In$_2$SnBr$_6$ (space group P$\bar{1}$, triclinic) | the RPA on parting layers (on PBEsol's orbitals, with r2SCAN+rVV10's spacing and relaxation) | RPA exfoliation energy 8.4 meV Å⁻²